- wurtzite AlN in P63mc, Mo on Al's site, in its lowest form at each charge: DFT-HSE06 (remark: the spin is unsure; not checked against measurements) (+1/0) charge transition level above the VBM at -1.5% hydrostatic volume change 3.741 eV, (+1/0) charge transition level above the VBM at +1.5% hydrostatic volume change 3.732 eV, thermodynamic transition level ε(+1/0) relative to the valence band maximum under -2% biaxial strain in the (001) plane 3.972 eV, thermodynamic transition level ε(+1/0) relative to the valence band maximum under +2% biaxial strain in the (001) plane 3.522 eV, (+1/0) charge transition level above the VBM at -1% strain under uniaxial stress along [100], most favorable defect orientation 3.764 eV, (+1/0) charge transition level above the VBM at +1% strain under uniaxial stress along [100], most favorable defect orientation 3.680 eV
- zincblende SiGe, vacancy–P defect pair (Vac_{Si}–P_{Ge}), ordered alloy, lowest-energy configuration for each charge state: DFT-HSE06 (remark: not checked against measurements) (+1/0) charge transition level above the VBM at -1.5% hydrostatic volume change 0.100 eV, (+1/0) charge transition level above the VBM at +1.5% hydrostatic volume change 0.166 eV, (+1/0) charge transition level above the VBM at +1% strain under uniaxial stress along [110], most favorable defect orientation 0.109 eV
- hexagonal lanthanum oxide in No. 164, vacancy–N defect pair (Vac_{La}–N_{O}), energetically preferred configuration in each charge state: DFT-HSE06 (remark: the supercell may bias an open shell's anisotropy; not checked against measurements) (+2/+1) charge transition level above the VBM at -1.5% hydrostatic volume change 2.342 eV, (+2/+1) charge transition level above the VBM at +1.5% hydrostatic volume change 2.448 eV, thermodynamic transition level ε(+2/+1) relative to the valence band maximum under -2% biaxial strain in the (001) plane 2.280 eV, thermodynamic transition level ε(+2/+1) relative to the valence band maximum under +2% biaxial strain in the (001) plane 2.400 eV, (+2/+1) charge transition level above the VBM at -1% strain under uniaxial stress along [100], most favorable defect orientation 2.353 eV, (+2/+1) charge transition level above the VBM at +1% strain under uniaxial stress along [100], most favorable defect orientation 2.379 eV
- bixbyite In2O3 in Ia-3, Al on In's site next to C on O's site, in its lowest form at each charge: DFT-HSE06 (remark: not checked against measurements) (+4/+2) charge transition level above the VBM at -1.5% hydrostatic volume change 2.189 eV, defect level (+4/+2) above Ev with -2% biaxial strain in the (001) plane, in the energetically preferred orientation 2.096 eV, defect level (+4/+2) above Ev with +2% biaxial strain in the (001) plane, in the energetically preferred orientation 2.252 eV, (+4/+2) charge transition level above the VBM at -1% strain under uniaxial stress along [110], most favorable defect orientation 2.214 eV, (+4/+2) charge transition level above the VBM at +1% strain under uniaxial stress along [110], most favorable defect orientation 2.246 eV
- CaF2 in Fm-3m, interstitial F next to interstitial H, in its lowest form at each charge: DFT-HSE06 (remark: the supercell may bias an open shell's anisotropy; not checked against measurements) (+1/0) charge transition level above the VBM at -1.5% hydrostatic volume change 0.688 eV, (+1/0) charge transition level above the VBM at +1.5% hydrostatic volume change 0.778 eV, defect level (+1/0) above Ev with -2% biaxial strain in the (001) plane, in the energetically preferred orientation 0.608 eV, defect level (+1/0) above Ev with +2% biaxial strain in the (001) plane, in the energetically preferred orientation 0.721 eV, (+1/0) charge transition level above the VBM at -1% strain under uniaxial stress along [110], most favorable defect orientation 0.731 eV, (+1/0) charge transition level above the VBM at +1% strain under uniaxial stress along [110], most favorable defect orientation 0.749 eV
- cubic diamond (carbon), O–As defect pair (O_{C}–As_{C}), energetically preferred configuration in each charge state: DFT-HSE06 (remark: the pair may not be bound) (+2/+1) charge transition level above the VBM at -1.5% hydrostatic volume change 0.299 eV, (+2/+1) charge transition level above the VBM at +1.5% hydrostatic volume change 0.381 eV, (+2/+1) charge transition level above the VBM at -1% strain under uniaxial stress along [110], most favorable defect orientation 0.059 eV, (+2/+1) charge transition level above the VBM at +1% strain under uniaxial stress along [110], most favorable defect orientation 0.256 eV
- quartz (silica) in No. 154, Cu–N defect pair (Cu_{i}–N_{O}), energetically preferred configuration in each charge state: DFT-HSE06 (remark: the supercell may bias an open shell's anisotropy; not checked against measurements) (+1/0) charge transition level above the VBM at -1.5% hydrostatic volume change 2.925 eV, (+1/0) charge transition level above the VBM at +1.5% hydrostatic volume change 2.884 eV, thermodynamic transition level ε(+1/0) relative to the valence band maximum under -2% biaxial strain in the (001) plane 2.944 eV, thermodynamic transition level ε(+1/0) relative to the valence band maximum under +2% biaxial strain in the (001) plane 2.859 eV, (+1/0) charge transition level above the VBM at -1% strain under uniaxial stress along [100], most favorable defect orientation 2.919 eV, (+1/0) charge transition level above the VBM at +1% strain under uniaxial stress along [100], most favorable defect orientation 2.891 eV
- monoclinic HfO2 in P21/c, Cd on Hf's site, in its lowest form at each charge: DFT-HSE06 (remark: not checked against measurements) (0/-2) charge transition level above the VBM at -1.5% hydrostatic volume change 1.315 eV, (0/-2) charge transition level above the VBM at +1.5% hydrostatic volume change 1.297 eV, thermodynamic transition level ε(0/-2) relative to the valence band maximum under -2% biaxial strain in the (001) plane 1.361 eV, thermodynamic transition level ε(0/-2) relative to the valence band maximum under +2% biaxial strain in the (001) plane 1.303 eV, thermodynamic transition level ε(0/-2) relative to the valence band maximum, uniaxial stress along [100] giving -1% strain 1.321 eV, thermodynamic transition level ε(0/-2) relative to the valence band maximum, uniaxial stress along [100] giving +1% strain 1.284 eV
- baddeleyite (zirconia), Co dopant on a Zr site (Co_{Zr}), energetically preferred configuration in each charge state: DFT-HSE06 (remark: the supercell may bias an open shell's anisotropy; not checked against measurements) (-1/-2) charge transition level above the VBM at -1.5% hydrostatic volume change 2.177 eV, (-1/-2) charge transition level above the VBM at +1.5% hydrostatic volume change 2.035 eV, thermodynamic transition level ε(-1/-2) relative to the valence band maximum under -2% biaxial strain in the (001) plane 2.418 eV, thermodynamic transition level ε(-1/-2) relative to the valence band maximum under +2% biaxial strain in the (001) plane 1.858 eV, thermodynamic transition level ε(-1/-2) relative to the valence band maximum, uniaxial stress along [100] giving -1% strain 2.171 eV, thermodynamic transition level ε(-1/-2) relative to the valence band maximum, uniaxial stress along [100] giving +1% strain 2.023 eV
- beta-silicon nitride in No. 176, Ti dopant on a Si site (Ti_{Si}), energetically preferred configuration in each charge state: DFT-HSE06 (remark: the supercell may bias an open shell's anisotropy; not checked against measurements) (0/-1) charge transition level above the VBM at -1.5% hydrostatic volume change 3.664 eV, (0/-1) charge transition level above the VBM at +1.5% hydrostatic volume change 3.529 eV, thermodynamic transition level ε(0/-1) relative to the valence band maximum under -2% biaxial strain in the (001) plane 3.656 eV, thermodynamic transition level ε(0/-1) relative to the valence band maximum under +2% biaxial strain in the (001) plane 3.508 eV, (0/-1) charge transition level above the VBM at -1% strain under uniaxial stress along [100], most favorable defect orientation 3.598 eV, (0/-1) charge transition level above the VBM at +1% strain under uniaxial stress along [100], most favorable defect orientation 3.571 eV
- 4H-silicon carbide in No. 186, O–N defect pair (O_{C}–N_{C}), energetically preferred configuration in each charge state: DFT-HSE06 (remark: the pair may not be bound; its two charges lie on unlike sites or axes; not checked against measurements) (+2/+1) charge transition level above the VBM at -1.5% hydrostatic volume change 1.730 eV, (+2/+1) charge transition level above the VBM at +1.5% hydrostatic volume change 1.652 eV, thermodynamic transition level ε(+2/+1) relative to the valence band maximum under -2% biaxial strain in the (001) plane 1.598 eV, thermodynamic transition level ε(+2/+1) relative to the valence band maximum under +2% biaxial strain in the (001) plane 1.571 eV, (+2/+1) charge transition level above the VBM at -1% strain under uniaxial stress along [100], most favorable defect orientation 1.605 eV, (+2/+1) charge transition level above the VBM at +1% strain under uniaxial stress along [100], most favorable defect orientation 1.559 eV
- theta-alumina, oxygen–aluminum divacancy (Vac_{O}–Vac_{Al}), energetically preferred configuration in each charge state: DFT-HSE06 (remark: the supercell may bias an open shell's anisotropy; not checked against measurements) (0/-1) charge transition level above the VBM at -1.5% hydrostatic volume change 1.635 eV, (0/-1) charge transition level above the VBM at +1.5% hydrostatic volume change 1.600 eV, thermodynamic transition level ε(0/-1) relative to the valence band maximum under -2% biaxial strain in the (001) plane 1.510 eV, thermodynamic transition level ε(0/-1) relative to the valence band maximum under +2% biaxial strain in the (001) plane 1.643 eV, thermodynamic transition level ε(0/-1) relative to the valence band maximum, uniaxial stress along [100] giving -1% strain 1.672 eV, thermodynamic transition level ε(0/-1) relative to the valence band maximum, uniaxial stress along [100] giving +1% strain 1.558 eV
- diamond cubic Si in Fd-3m, vacancy of Si next to interstitial H, in its lowest form at each charge: DFT-HSE06 (remark: the spin is unsure) (0/-1) charge transition level above the VBM at -1.5% hydrostatic volume change 0.816 eV, (0/-1) charge transition level above the VBM at +1.5% hydrostatic volume change 0.782 eV, defect level (0/-1) above Ev with +2% biaxial strain in the (001) plane, in the energetically preferred orientation 0.697 eV, (0/-1) charge transition level above the VBM at -1% strain under uniaxial stress along [110], most favorable defect orientation 0.861 eV, (0/-1) charge transition level above the VBM at +1% strain under uniaxial stress along [110], most favorable defect orientation 0.770 eV
- gallium phosphide, P-on-Ga antisite (P_{Ga}), energetically preferred configuration in each charge state: DFT-HSE06 (remark: not checked against measurements) (+1/0) charge transition level above the VBM at -1.5% hydrostatic volume change 1.206 eV, (+1/0) charge transition level above the VBM at +1.5% hydrostatic volume change 1.233 eV, defect level (+1/0) above Ev with -2% biaxial strain in the (001) plane, in the energetically preferred orientation 1.132 eV, defect level (+1/0) above Ev with +2% biaxial strain in the (001) plane, in the energetically preferred orientation 1.114 eV, (+1/0) charge transition level above the VBM at -1% strain under uniaxial stress along [110], most favorable defect orientation 1.155 eV, (+1/0) charge transition level above the VBM at +1% strain under uniaxial stress along [110], most favorable defect orientation 1.195 eV
- BN in F-43m, Zn on B's site, in its lowest form at each charge: DFT-HSE06 (remark: not checked against measurements) (0/-1) charge transition level above the VBM at -1.5% hydrostatic volume change 0.851 eV, (0/-1) charge transition level above the VBM at +1.5% hydrostatic volume change 0.821 eV, defect level (0/-1) above Ev with -2% biaxial strain in the (001) plane, in the energetically preferred orientation 0.831 eV, defect level (0/-1) above Ev with +2% biaxial strain in the (001) plane, in the energetically preferred orientation 0.697 eV, (0/-1) charge transition level above the VBM at -1% strain under uniaxial stress along [110], most favorable defect orientation 0.834 eV, (0/-1) charge transition level above the VBM at +1% strain under uniaxial stress along [110], most favorable defect orientation 0.808 eV
- disilicon dinitride oxide in No. 36, vacancy–O defect pair (Vac_{N}–O_{N}), energetically preferred configuration in each charge state: DFT-HSE06 (remark: the supercell may bias an open shell's anisotropy; not checked against measurements) (0/-1) charge transition level above the VBM at -1.5% hydrostatic volume change 5.323 eV, (0/-1) charge transition level above the VBM at +1.5% hydrostatic volume change 5.152 eV, thermodynamic transition level ε(0/-1) relative to the valence band maximum under -2% biaxial strain in the (001) plane 5.283 eV, thermodynamic transition level ε(0/-1) relative to the valence band maximum under +2% biaxial strain in the (001) plane 5.236 eV, thermodynamic transition level ε(0/-1) relative to the valence band maximum, uniaxial stress along [100] giving -1% strain 5.203 eV, thermodynamic transition level ε(0/-1) relative to the valence band maximum, uniaxial stress along [100] giving +1% strain 5.261 eV
- gallium nitride, Ni dopant on a Ga site (Ni_{Ga}), energetically preferred configuration in each charge state: DFT-HSE06 (remark: not checked against measurements) (0/-1) charge transition level above the VBM at -1.5% hydrostatic volume change 1.739 eV, (0/-1) charge transition level above the VBM at +1.5% hydrostatic volume change 1.647 eV, thermodynamic transition level ε(0/-1) relative to the valence band maximum under +2% biaxial strain in the (001) plane 1.483 eV, (0/-1) charge transition level above the VBM at -1% strain under uniaxial stress along [100], most favorable defect orientation 1.652 eV, (0/-1) charge transition level above the VBM at +1% strain under uniaxial stress along [100], most favorable defect orientation 1.630 eV
- C-type yttrium oxide, Hf dopant on an Y site (Hf_{Y}), energetically preferred configuration in each charge state: DFT-HSE06 (remark: the supercell may bias an open shell's anisotropy; its two charges lie on unlike sites or axes; not checked against measurements) (+1/0) charge transition level above the VBM at -1.5% hydrostatic volume change 5.244 eV, (+1/0) charge transition level above the VBM at +1.5% hydrostatic volume change 5.163 eV, defect level (+1/0) above Ev with -2% biaxial strain in the (001) plane, in the energetically preferred orientation 5.235 eV, defect level (+1/0) above Ev with +2% biaxial strain in the (001) plane, in the energetically preferred orientation 5.100 eV, (+1/0) charge transition level above the VBM at -1% strain under uniaxial stress along [110], most favorable defect orientation 5.201 eV, (+1/0) charge transition level above the VBM at +1% strain under uniaxial stress along [110], most favorable defect orientation 5.181 eV
- zinc-blende ZnS in F-43m, vacancy of S next to a vacancy of S, in its lowest form at each charge: DFT-HSE06 (remark: not checked against measurements) (+2/0) charge transition level above the VBM at -1.5% hydrostatic volume change 1.696 eV, (+2/0) charge transition level above the VBM at +1.5% hydrostatic volume change 1.944 eV, defect level (+2/0) above Ev with +2% biaxial strain in the (001) plane, in the energetically preferred orientation 1.894 eV, (+2/0) charge transition level above the VBM at +1% strain under uniaxial stress along [110], most favorable defect orientation 1.829 eV
- zinc oxide, vacancy–N defect pair (Vac_{Zn}–N_{O}), energetically preferred configuration in each charge state: DFT-HSE06 (remark: not checked against measurements) (+1/-2) charge transition level above the VBM at -1.5% hydrostatic volume change 1.830 eV, (+1/-2) charge transition level above the VBM at +1.5% hydrostatic volume change 1.928 eV, thermodynamic transition level ε(+1/-2) relative to the valence band maximum under -2% biaxial strain in the (001) plane 1.798 eV, thermodynamic transition level ε(+1/-2) relative to the valence band maximum under +2% biaxial strain in the (001) plane 1.970 eV, (+1/-2) charge transition level above the VBM at -1% strain under uniaxial stress along [100], most favorable defect orientation 1.852 eV, (+1/-2) charge transition level above the VBM at +1% strain under uniaxial stress along [100], most favorable defect orientation 1.877 eV
- wurtzite beryllium oxide, B dopant on a Be site (B_{Be}), energetically preferred configuration in each charge state: DFT-HSE06 (remark: not checked against measurements) (+1/-1) charge transition level above the VBM at -1.5% hydrostatic volume change 7.520 eV, (+1/-1) charge transition level above the VBM at +1.5% hydrostatic volume change 7.355 eV, thermodynamic transition level ε(+1/-1) relative to the valence band maximum under -2% biaxial strain in the (001) plane 7.608 eV, thermodynamic transition level ε(+1/-1) relative to the valence band maximum under +2% biaxial strain in the (001) plane 7.136 eV, (+1/-1) charge transition level above the VBM at -1% strain under uniaxial stress along [100], most favorable defect orientation 7.442 eV, (+1/-1) charge transition level above the VBM at +1% strain under uniaxial stress along [100], most favorable defect orientation 7.362 eV
- zircon (ZrSiO4), H–H defect pair (H_{i}–H_{i}), energetically preferred configuration in each charge state: DFT-HSE06 (remark: the pair may not be bound; not checked against measurements) (+2/0) charge transition level above the VBM at -1.5% hydrostatic volume change 3.864 eV, (+2/0) charge transition level above the VBM at +1.5% hydrostatic volume change 3.873 eV, thermodynamic transition level ε(+2/0) relative to the valence band maximum under -2% biaxial strain in the (001) plane 3.907 eV, thermodynamic transition level ε(+2/0) relative to the valence band maximum under +2% biaxial strain in the (001) plane 3.810 eV, (+2/0) charge transition level above the VBM at -1% strain under uniaxial stress along [100], most favorable defect orientation 3.882 eV, (+2/0) charge transition level above the VBM at +1% strain under uniaxial stress along [100], most favorable defect orientation 3.859 eV
- zircon-type hafnium silicate, H–vacancy defect pair (H_{i}–Vac_{Hf}), energetically preferred configuration in each charge state: DFT-HSE06 (remark: not checked against measurements) (-1/-3) charge transition level above the VBM at -1.5% hydrostatic volume change 1.961 eV, (-1/-3) charge transition level above the VBM at +1.5% hydrostatic volume change 1.856 eV, thermodynamic transition level ε(-1/-3) relative to the valence band maximum under -2% biaxial strain in the (001) plane 1.999 eV, thermodynamic transition level ε(-1/-3) relative to the valence band maximum under +2% biaxial strain in the (001) plane 1.844 eV, (-1/-3) charge transition level above the VBM at -1% strain under uniaxial stress along [100], most favorable defect orientation 1.950 eV, (-1/-3) charge transition level above the VBM at +1% strain under uniaxial stress along [100], most favorable defect orientation 1.912 eV
- IGZO in No. 10, O vacancy defect (Vac_{O}), ordered-cation model, ground-state structure for each q: DFT-HSE06 (remark: its two charges lie on unlike sites or axes; not checked against measurements) (+2/0) charge transition level above the VBM at -1.5% hydrostatic volume change 2.463 eV, (+2/0) charge transition level above the VBM at +1.5% hydrostatic volume change 2.682 eV, thermodynamic transition level ε(+2/0) relative to the valence band maximum under -2% biaxial strain in the (001) plane 2.567 eV, thermodynamic transition level ε(+2/0) relative to the valence band maximum under +2% biaxial strain in the (001) plane 2.587 eV, thermodynamic transition level ε(+2/0) relative to the valence band maximum, uniaxial stress along [100] giving -1% strain 2.550 eV, thermodynamic transition level ε(+2/0) relative to the valence band maximum, uniaxial stress along [100] giving +1% strain 2.587 eV
- germanium, P–P defect pair (P_{Ge}–P_{Ge}), energetically preferred configuration in each charge state: DFT-HSE06 (remark: the pair may not be bound) (+1/0) charge transition level above the VBM at -1.5% hydrostatic volume change 0.318 eV, (+1/0) charge transition level above the VBM at +1.5% hydrostatic volume change 0.284 eV, defect level (+1/0) above Ev with -2% biaxial strain in the (001) plane, in the energetically preferred orientation 0.207 eV, defect level (+1/0) above Ev with +2% biaxial strain in the (001) plane, in the energetically preferred orientation 0.076 eV, (+1/0) charge transition level above the VBM at -1% strain under uniaxial stress along [110], most favorable defect orientation 0.210 eV, (+1/0) charge transition level above the VBM at +1% strain under uniaxial stress along [110], most favorable defect orientation 0.216 eV
- tetragonal germanium dioxide, Ni dopant on a Ge site (Ni_{Ge}), energetically preferred configuration in each charge state: DFT-HSE06 (remark: the supercell may bias an open shell's anisotropy; not checked against measurements) (0/-1) charge transition level above the VBM at -1.5% hydrostatic volume change 1.298 eV, (0/-1) charge transition level above the VBM at +1.5% hydrostatic volume change 1.087 eV, thermodynamic transition level ε(0/-1) relative to the valence band maximum under -2% biaxial strain in the (001) plane 1.483 eV, thermodynamic transition level ε(0/-1) relative to the valence band maximum under +2% biaxial strain in the (001) plane 0.934 eV, thermodynamic transition level ε(0/-1) relative to the valence band maximum, uniaxial stress along [100] giving -1% strain 1.235 eV, thermodynamic transition level ε(0/-1) relative to the valence band maximum, uniaxial stress along [100] giving +1% strain 1.159 eV
- β-gallium oxide in No. 12, Ti dopant on a Ga site (Ti_{Ga}), energetically preferred configuration in each charge state: DFT-HSE06 (remark: the supercell may bias an open shell's anisotropy; not checked against measurements) (+1/0) charge transition level above the VBM at -1.5% hydrostatic volume change 3.548 eV, (+1/0) charge transition level above the VBM at +1.5% hydrostatic volume change 3.466 eV, thermodynamic transition level ε(+1/0) relative to the valence band maximum under -2% biaxial strain in the (001) plane 3.616 eV, thermodynamic transition level ε(+1/0) relative to the valence band maximum under +2% biaxial strain in the (001) plane 3.292 eV, thermodynamic transition level ε(+1/0) relative to the valence band maximum, uniaxial stress along [100] giving -1% strain 3.516 eV, thermodynamic transition level ε(+1/0) relative to the valence band maximum, uniaxial stress along [100] giving +1% strain 3.495 eV
- magnesium oxide, F–F defect pair (F_{O}–F_{O}), energetically preferred configuration in each charge state: DFT-HSE06 (remark: the pair may not be bound; not checked against measurements) (+2/0) charge transition level above the VBM at -1.5% hydrostatic volume change 6.084 eV, (+2/0) charge transition level above the VBM at +1.5% hydrostatic volume change 5.920 eV, defect level (+2/0) above Ev with -2% biaxial strain in the (001) plane, in the energetically preferred orientation 6.046 eV, defect level (+2/0) above Ev with +2% biaxial strain in the (001) plane, in the energetically preferred orientation 5.785 eV, (+2/0) charge transition level above the VBM at -1% strain under uniaxial stress along [110], most favorable defect orientation 5.997 eV, (+2/0) charge transition level above the VBM at +1% strain under uniaxial stress along [110], most favorable defect orientation 5.894 eV
- HZO in No. 7, O–W defect pair (O_{i}–W_{Hf}), ordered alloy, lowest-energy configuration for each charge state: DFT-HSE06 (remark: the supercell may bias an open shell's anisotropy; not checked against measurements) (0/-1) charge transition level above the VBM at -1.5% hydrostatic volume change 3.446 eV, (0/-1) charge transition level above the VBM at +1.5% hydrostatic volume change 3.467 eV, thermodynamic transition level ε(0/-1) relative to the valence band maximum under -2% biaxial strain in the (001) plane 3.365 eV, thermodynamic transition level ε(0/-1) relative to the valence band maximum under +2% biaxial strain in the (001) plane 3.556 eV, thermodynamic transition level ε(0/-1) relative to the valence band maximum, uniaxial stress along [100] giving -1% strain 3.405 eV, thermodynamic transition level ε(0/-1) relative to the valence band maximum, uniaxial stress along [100] giving +1% strain 3.500 eV
- cubic Sc2O3 in Ia-3, N on O's site, in its lowest form at each charge: DFT-HSE06 (remark: the supercell may bias an open shell's anisotropy; not checked against measurements) (0/-1) charge transition level above the VBM at -1.5% hydrostatic volume change 2.210 eV, (0/-1) charge transition level above the VBM at +1.5% hydrostatic volume change 2.179 eV, defect level (0/-1) above Ev with -2% biaxial strain in the (001) plane, in the energetically preferred orientation 2.212 eV, defect level (0/-1) above Ev with +2% biaxial strain in the (001) plane, in the energetically preferred orientation 2.104 eV, (0/-1) charge transition level above the VBM at -1% strain under uniaxial stress along [110], most favorable defect orientation 2.192 eV, (0/-1) charge transition level above the VBM at +1% strain under uniaxial stress along [110], most favorable defect orientation 2.180 eV